1. gaseous RhCp2, name: bis(cyclopentadienyl)rhodium: PBE0-D3(BJ)//ωB97X-D3(BJ) (remark: not checked against measurements) VIE 4.96 eV, AIE 4.76 eV, adiabatic electron affinity (AEA) 0.22 eV, anion vertical electron detachment energy (VEDE) 0.81 eV
2. gaseous InI2, name: indium diiodide: ωB97M-V//ωB97X-D3(BJ) (remark: not checked against measurements) VIE 8.10 eV, AIE 7.39 eV, adiabatic electron affinity (AEA) 3.29 eV
3. gaseous Mg(NH2)2, name: diamidomagnesium: ωB97M-V//ωB97X-D3(BJ) (remark: not checked against measurements) VIE 8.79 eV, AIE 8.56 eV, adiabatic electron affinity (AEA) 0.04 eV, anion vertical electron detachment energy (VEDE) 0.57 eV
4. gaseous GeCl3(OtBu), name: (tert-butoxy)trichlorogermane: PBE0-D3(BJ)//ωB97X-D3(BJ) (remark: not checked against measurements) VIE 10.26 eV, EA_vert 0.23 eV, adiabatic electron affinity (AEA) 1.60 eV, anion vertical electron detachment energy (VEDE) 3.28 eV
5. gaseous CF3OCH3, name: methyl trifluoromethyl ether: r2SCAN-D4//ωB97X-D3(BJ) (remark: this method's mean absolute error is over its lab check's limit) VIE 11.83 eV
6. gaseous Cu(NEt2), name: (diethylamido)copper: B2GP-PLYP-D3(BJ)//ωB97X-D3(BJ) (remark: not checked against measurements) VIE 6.88 eV, AIE 6.63 eV, EA_vert 0.68 eV, adiabatic electron affinity (AEA) 0.76 eV, anion vertical electron detachment energy (VEDE) 0.87 eV
7. gaseous Ga(OMe)3, name: trimethoxogallium: ωB97M-V//ωB97X-D3(BJ) (remark: not checked against measurements) VIE 10.21 eV, adiabatic ionization potential with rearrangement of the cation 8.88 eV, adiabatic electron affinity (AEA) 0.73 eV, anion vertical electron detachment energy (VEDE) 1.96 eV
8. gaseous BEt, name: ethylboron: B2GP-PLYP-D3(BJ)//ωB97X-D3(BJ) VIE 8.43 eV
9. gaseous Se(vinyl)Cl, name: chloro(vinyl)selenium: r2SCAN-D4//ωB97X-D3(BJ) (remark: not checked against measurements) VIE 8.45 eV, AIE 8.37 eV, EA_vert 0.44 eV, adiabatic electron affinity (AEA) 1.81 eV, anion vertical electron detachment energy (VEDE) 2.99 eV
10. gaseous NiCp(allyl), name: (allyl)(cyclopentadienyl)nickel: B2GP-PLYP-D3(BJ)//ωB97X-D3(BJ) (remark: not checked against measurements; the double hybrid and the other functionals disagree; spin-contaminated) VIE 7.87 eV, anion vertical electron detachment energy (VEDE) 1.73 eV
11. gaseous Te(OH)(OiPr), name: hydroxo(isopropoxo)tellurium: CCSD(T)//ωB97X-D3(BJ) (remark: not checked against measurements) VIE 8.27 eV, AIE 7.95 eV, adiabatic electron affinity (AEA) 1.07 eV, anion vertical electron detachment energy (VEDE) 2.72 eV
12. gaseous SiF(NH2)2, name: diamidofluorosilicon: CCSD(T)//ωB97X-D3(BJ) (remark: not checked against measurements) VIE 7.97 eV, AIE 6.32 eV, EA_vert 0.56 eV, adiabatic electron affinity (AEA) 1.15 eV, anion vertical electron detachment energy (VEDE) 2.20 eV
13. gaseous Ru(C6H6)2, name: bis(benzene)ruthenium: ωB97M-V//ωB97X-D3(BJ) (remark: not checked against measurements) VIE 6.37 eV, AIE 5.31 eV
14. gaseous YCl3(NHMe2), name: trichloro(dimethylamine)yttrium: ωB97M-V//ωB97X-D3(BJ) (remark: not checked against measurements) VIE 10.90 eV, AIE (cation is a loosely bound fragment complex) 9.31 eV, adiabatic electron affinity (AEA) 0.37 eV, anion vertical electron detachment energy (VEDE) 1.16 eV
15. gaseous BH3(CO), name: carbonyltrihydridoboron: r2SCAN-D4//ωB97X-D3(BJ) (remark: not checked against measurements) VIE 12.09 eV, adiabatic ionization potential with rearrangement of the cation 10.43 eV, adiabatic electron affinity (AEA) 0.17 eV, anion vertical electron detachment energy (VEDE) 1.35 eV
16. gaseous Ru(NH2)3, name: triamidoruthenium: CCSD(T)//ωB97X-D3(BJ) (remark: not checked against measurements) VIE 7.83 eV, EA_vert 0.80 eV, adiabatic electron affinity (AEA) 0.89 eV, anion vertical electron detachment energy (VEDE) 0.82 eV
17. gaseous RuO2(OH)2, name: dihydroxodioxoruthenium: PBE0-D3(BJ)//ωB97X-D3(BJ) (remark: not checked against measurements; the double hybrid and the other functionals disagree) VIE 10.38 eV
18. gaseous W(vinyl)Cl5, name: pentachloro(vinyl)tungsten: PBE0-D3(BJ)//ωB97X-D3(BJ) (remark: not checked against measurements) VIE 9.91 eV, adiabatic ionization potential with rearrangement of the cation 7.43 eV, EA_vert 3.47 eV, adiabatic electron affinity (AEA) 3.74 eV, anion vertical electron detachment energy (VEDE) 3.93 eV
19. gaseous Al(SH)2, name: bis(sulfanyl)aluminium: r2SCAN-D4//ωB97X-D3(BJ) (remark: not checked against measurements) VIE 8.09 eV, AIE 7.28 eV, EA_vert 1.32 eV, adiabatic electron affinity (AEA) 1.78 eV, anion vertical electron detachment energy (VEDE) 2.11 eV
20. gaseous Rh(MeCp)(CO)2, name: dicarbonyl(methylcyclopentadienyl)rhodium: r2SCAN-D4//ωB97X-D3(BJ) (remark: not checked against measurements) VIE 7.47 eV, AIE 7.24 eV, adiabatic electron affinity (AEA) 0.75 eV, anion vertical electron detachment energy (VEDE) 1.37 eV
21. gaseous BCl(NMe3), name: chloro(trimethylamine)boron: CCSD(T)//ωB97X-D3(BJ) (remark: not checked against measurements) VIE 6.82 eV, AIE 6.10 eV
22. gaseous IF3, name: iodine trifluoride: PBE0-D3(BJ)//ωB97X-D3(BJ) (remark: not checked against measurements) VIE 11.15 eV, AIE 11.00 eV, EA_vert 1.41 eV, adiabatic electron affinity (AEA) 2.75 eV, anion vertical electron detachment energy (VEDE) 4.00 eV
23. gaseous Ni(CO)2(NMe3), name: dicarbonyl(trimethylamine)nickel: r2SCAN-D4//ωB97X-D3(BJ) (remark: not checked against measurements; the double hybrid and the other functionals disagree) VIE 7.45 eV, AIE 7.03 eV
24. gaseous SOF2, name: thionyl fluoride: r2SCAN-D4//ωB97X-D3(BJ) (remark: not checked against measurements) VIE 12.30 eV, AIE 11.89 eV, anion vertical electron detachment energy (VEDE) 3.38 eV
25. gaseous ZrCl3(OiPr), name: trichloro(isopropoxo)zirconium: B2GP-PLYP-D3(BJ)//ωB97X-D3(BJ) (remark: not checked against measurements) VIE 11.13 eV, AIE 10.15 eV, EA_vert 0.06 eV, adiabatic electron affinity (AEA) 0.86 eV, anion vertical electron detachment energy (VEDE) 1.74 eV
26. gaseous Ge(O)Me, name: methyloxogermanium: CCSD(T)//ωB97X-D3(BJ) (remark: not checked against measurements) VIE 8.94 eV, AIE 7.97 eV, EA_vert 1.88 eV, adiabatic electron affinity (AEA) 2.13 eV, anion vertical electron detachment energy (VEDE) 2.23 eV
27. gaseous NFBr, name: bromofluoronitrogen: PBE0-D3(BJ)//ωB97X-D3(BJ) (remark: not checked against measurements) VIE 10.75 eV, AIE 10.48 eV, EA_vert 1.16 eV, EA_ad (anion is a loosely bound fragment complex) 1.87 eV, anion vertical detachment energy (anion consists of loosely bound fragments) 3.30 eV
28. gaseous Cr(CO)4, name: tetracarbonylchromium: r2SCAN-D4//ωB97X-D3(BJ) VIE 8.29 eV
29. gaseous InMe(NiPr2), name: (diisopropylamido)(methyl)indium: r2SCAN-D4//ωB97X-D3(BJ) (remark: not checked against measurements) VIE 6.71 eV, AIE 5.55 eV, EA_vert 0.89 eV, adiabatic electron affinity (AEA) 1.51 eV, anion vertical electron detachment energy (VEDE) 1.72 eV
30. gaseous Cu(OH)2, name: dihydroxocopper: PBE0-D3(BJ)//ωB97X-D3(BJ) (remark: not checked against measurements) VIE 10.46 eV, AIE 10.16 eV
31. gaseous TiCl3Br, name: bromotrichlorotitanium: ωB97M-V//ωB97X-D3(BJ) VIE 11.11 eV
32. gaseous GaH(NH3), name: amminehydridogallium: ωB97M-V//ωB97X-D3(BJ) (remark: not checked against measurements) VIE 7.34 eV, AIE 7.02 eV